DFT results

r2SCAN+SOC run on HfLaN₃Nb in #11, (100) surface plane, film 16.7 angstroms in thickness (remark: doubtful: it includes the strain energy of another functional's geometry) finished: specific surface energy = 2.2 J/m²
r2SCAN run on FePt₂ in #139, (001) surface plane, film 11.3 angstroms in thickness finished: specific surface energy = 1.6 J/m²
PBEsol run on ZnMoO₄ (zinc molybdenum oxide) in #13, (001) surface plane, film 4.9 angstroms in thickness finished: specific surface energy = 0.5 J/m²
PBEsol run on InGaBP3 in Cm, (010) surface, 3.7 Å film finished: specific surface energy = 0.6 J/m²
r2SCAN+SOC run on Ge₃Pd₂ in #62, (001) surface plane, film 12.6 angstroms in thickness (remark: doubtful: it includes the strain energy of another functional's geometry) finished: specific surface energy = 1.1 J/m²